{"formula": "Ru adatom on free-standing monolayer 2H-WS2", "xc": "DFT-HSE06", "q at EF = E_VBM + Eg/2 [e]": 0.00, "upper limit of the stable charge-state range [e]": 1, "lower end of the range of stable charges [e]": -1}
{"formula": "S-site I in free-standing 1T-SnS2 single layer", "xc": "rev-vdW-DF2", "q at EF = E_VBM + Eg/2 [e]": 1}
{"formula": "freestanding monolayer h-BN with Al substituted at the B site", "xc": "rev-vdW-DF2", "q at EF = E_VBM + Eg/2 [e]": 0.00}
{"formula": "interstitial Se inside the layer in free-standing monolayer WSe2 (2H) under 2% biaxial compression", "xc": "dielectric-dependent range-separated hybrid r2SCAN", "q at EF = E_VBM + Eg/2 [e]": 0.00, "upper limit of the stable charge-state range [e]": 2, "lower end of the range of stable charges [e]": -1}
{"formula": "an adatom of Au on free-standing monolayer SnSe (puckered)", "xc": "DFT-HSE06", "q at EF = E_VBM + Eg/2 [e]": 1, "upper limit of the stable charge-state range [e]": 1, "lower end of the range of stable charges [e]": -1}
{"formula": "S on Pt's site in free-standing monolayer 1T-PtS2", "xc": "r2SCAN+rVV10", "q at EF = E_VBM + Eg/2 [e]": 0.00}
{"formula": "vacancy of P beside a vacancy of P in the same plane in free-standing monolayer phosphorene", "xc": "rev-vdW-DF2", "q at EF = E_VBM + Eg/2 [e]": 0.00}
{"formula": "Ru adatom on free-standing monolayer 2H-MoSe2", "xc": "dielectric-dependent range-separated hybrid r2SCAN", "q at EF = E_VBM + Eg/2 [e]": 0.00, "upper limit of the stable charge-state range [e]": 1, "lower end of the range of stable charges [e]": -1}
{"formula": "Re on Mo's site beside a vacancy of S in free-standing monolayer 2H-MoS2", "xc": "DFT-HSE06", "q at EF = E_VBM + Eg/2 [e]": 0.00, "upper limit of the stable charge-state range [e]": 1, "lower end of the range of stable charges [e]": -1}
{"formula": "C on O's site in free-standing monolayer BiOCl", "xc": "dielectric-dependent range-separated hybrid r2SCAN", "remark": "a further charge may be stable", "q at EF = E_VBM + Eg/2 [e]": 2, "upper limit of the stable charge-state range [e]": 2, "lower end of the range of stable charges [e]": -2}
{"formula": "adsorbed Au adatom on a free-standing single puckered layer of GeSe", "xc": "r2SCAN+rVV10", "q at EF = E_VBM + Eg/2 [e]": 0.00}
{"formula": "F_Se in free-standing monolayer penta-PdSe2", "xc": "r2SCAN+rVV10", "q at EF = E_VBM + Eg/2 [e]": 0.00}
{"formula": "palladium atom replacing tellurium in a free-standing 2H-MoTe2 monolayer", "xc": "DFT-HSE06", "q at EF = E_VBM + Eg/2 [e]": 0.00, "upper limit of the stable charge-state range [e]": 0.00, "lower end of the range of stable charges [e]": -1}
{"formula": "a vacancy of S in free-standing monolayer 1T-HfS2", "xc": "dielectric-dependent range-separated hybrid r2SCAN", "q at EF = E_VBM + Eg/2 [e]": 2, "upper limit of the stable charge-state range [e]": 2, "lower end of the range of stable charges [e]": 0.00}
{"formula": "S-site Se in free-standing 1T-ZrS2 single layer", "xc": "DFT-HSE06", "remark": "a charge is only barely stable", "q at EF = E_VBM + Eg/2 [e]": 0.00, "upper limit of the stable charge-state range [e]": 2, "lower end of the range of stable charges [e]": 0.00}
{"formula": "an adatom of H on free-standing monolayer 1T-SnSe2", "xc": "rev-vdW-DF2", "q at EF = E_VBM + Eg/2 [e]": 1}